Compound & Symmetry & Case & Functional & Remark & Result \\
\hline
triclinic BrClIY & P$\bar{1}$ & uniaxial strain ∥ [010]: +1% & rVV10 & - & hole mass (harmonic mean over directions) 3.729 m_e; energy relative to the unstrained cell 0.475 meV/atom; uniaxial stress, positive in tension 0.487 GPa \\
cubic Nb-Pt compound NbPt$_7$ & Fm$\bar{3}$m & - & GFN1-xTB (tight binding) & - & lowest optical phonon at the zone centre (negative if imaginary) -58.09 cm⁻¹ \\
orthorhombic strontium trisulfide (SrS$_3$) & Aea2 & (001) in-plane biaxial strain of -1.2% & HSE06 & doubtful: two programs disagree under PBEsol & mean electron mass 0.78 m_e \\
FeNi7 & P-6m2 & - & EAM (force field) & - & shear modulus (Hill average) 67.39 GPa; Young's modulus (Hill average) 176.0 GPa; elastic constant C11 281.2 GPa; elastic constant C12 138.4 GPa; elastic constant C13 71.78 GPa; elastic constant C33 248.2 GPa \\
trigonal Pt-Ni compound Pt$_2$Ni & P$\bar{3}$m1 & - & GGA-PBEsol & - & volume 13.7 Å³/atom \\
cubic Zr$_2$Mn$_6$B (zirconium manganese boride) & Fm$\bar{3}$m & - & GGA-PBEsol & - & energy of formation -0.02 eV/atom \\
orthorhombic Ti-Ta-Ir-Ru compound TiTaIrRu$_5$ & Pmm2 & - & r²SCAN & - & elastic Debye temperature 427.5 K \\
hexagonal Re-Fe compound Re$_3$Fe & P6$_3$/mmc & - & r²SCAN & doubtful & net moment 0.43 μB/atom \\
monoclinic AsAu$_2$Ba$_2$BiPt$_2$Sn$_2$ & Pm & - & r²SCAN & - & density 10.53 g/cm³; mean distance to the nearest neighbour 2.823 Å; lattice constant a 4.754 Å; lattice constant b 4.743 Å; lattice constant c 11.05 Å; β of the conventional cell 90.50 ° \\
orthorhombic Sc$_2$TaNbO$_8$ (scandium tantalum niobium oxide) & Pnc2 & under 8 GPa & r²SCAN & - & volume 11.2 Å³/atom \\
orthorhombic HfWB$_2$ (hafnium tungsten boride) & Amm2 & - & GGA-PBEsol & - & volume 11.2 Å³/atom \\
trigonal B$_5$GaP$_6$ & P3m1 & (10$\bar{1}$0) in-plane biaxial strain of +3% & GFN1-xTB (tight binding) & - & density of states within about 0.4 eV of the Fermi level 0.117 states/eV per atom; energy relative to the unstrained cell 22.80 meV/atom; mean in-plane stress, positive in tension 8.127 GPa \\